At the MACE-MPA-0 (machine-learned potential) level, As3La4N (#221) shows a θ_D^el of 300.0 K.

At the PET-OMat-S (machine-learned potential) level, Fe4PtRe3 (#42) shows a B_0 of 262 GPa.

At the rev-vdW-DF2 level, Pd2Si2Zr (#36) shows an electronic DOS in a window of about ±0.2 eV centered on the Fermi energy of 0.392 states/eV per atom.

At the DFT-r2SCAN level, a neutral missing Te atom (VTe) (site 1 of 3) in Ca4MgTe5 (#166) (30-atom supercell, elemental reference states) shows a formation enthalpy of 4.54 eV.

At the DFT-HSE06 level, a (010)-oriented surface of Pb4Se4SnTe (#8) (6.5 Å thin film) shows a valence band maximum below the vacuum level of 4.75 eV.

According to DFT (LDA), a (10-10)-oriented surface of SrTe (strontium monotelluride) (#194) (4.0 Å thin film) has a valence band maximum below the vacuum level of 4.75 eV.

At the DFT-r2SCAN level, a neutral interstitial H atom (H_i) in GeLu2O7Si (#8) (33-atom simulation cell) shows a total spin moment m_s of the cell of 1 μ_B and a maximum local spin moment of 0.181 μ_B.

According to DFT-r2SCAN, a (010)-oriented surface of Ag2AuPt (#12) (4.2 Å thin film) has an E_surf of 1.35 J/m².

At the DFT-r2SCAN level, HfNbVMoO6 (R3) (remark: doubtful: the run may have ended in a false, metastable or unconverged electronic or spin state) shows a heat of formation of -2.55 eV/atom.

According to DFT-PBEsol, Ge replacing Sn (GeSn) in CSi6Sn (#156) (1 out of 4) (remark: doubtful) has an electronic DOS in a window of about ±0.4 eV centered on the Fermi energy of 0.148 states/eV per atom.

At the TM level, Na2HgSnSe4 (I-4) shows a calculated minimum direct band gap of 1.310 eV.

At the rVV10 level, GaAlSeS (P-3m1) shows an electron band mass of 0.52 mₑ.

According to DFT-r2SCAN, HfZr2O (C2/c) has a V/N of 17.7 Å³/atom.

According to DFT-PBEsol, NbPd (#123) has a heat of formation of -0.33 eV/atom.

At the DFT-PBEsol level, a (001)-oriented surface of VO (vanadium(II) oxide) (#129) (17.9 Å thin film) shows an electronic DOS in a window of about ±0.2 eV centered on the Fermi energy of 0.783 states/eV per atom.

At the DFT-r2SCAN level, AsGaNi5 (#123) shows a cell parameter a of 3.627 Å and a cell length c of 6.334 Å.

At the PBEsol+D3(BJ) level, a sheet of AgGaP2S6 (#5) (number of layers: 1) shows an electron affinity χ of 4.43 eV.

At the rVV10 level, ordered ZrSe0.5Te1.5 (#6) shows a B_0 of 29 GPa.

At the HSEsol level, a (11-20)-oriented surface of Br6MgRbSb (#149) (7.1 Å thin film) shows a valence band maximum below the vacuum level of 7.62 eV.

At the DFT-PBEsol level, IrIn2O6 (P42/mnm) (remark: doubtful) shows a G_Hill of 49.06 GPa, a modulus of elasticity (Hill average) of 134.9 GPa, a C11 of 193.3 GPa, a C12 of 176.9 GPa, a C13 of 140.5 GPa and a C33 of 337.9 GPa.

According to DFT-HSE06, B replacing N (BN) (next to 4 Cr, 1 Ti and 1 Zr) in CrN3TiZr (#107) (1 out of 15) has a total spin moment m_s of the cell of 10.19 μ_B and a maximum local spin moment of 2.741 μ_B.

At the DFT-PBEsol level, Ca2GdLi4Pb4Y (#12) shows a mean nearest-neighbour (NN) distance of yttrium for a coordination number of 14 of 3.311 Å and a mean nearest-neighbour (NN) distance of gadolinium for a coordination number of 14 of 3.315 Å.

At the r2SCAN-L level, a sheet of S2Se2SnW (#8) (3 layers thick) (remark: doubtful) shows an electron work function of 5.75 eV.

At the DFT-r2SCAN level, a (110)-oriented surface of Ag5ScY4 (#123) (5.0 Å thin film) shows an electron work function of 3.27 eV.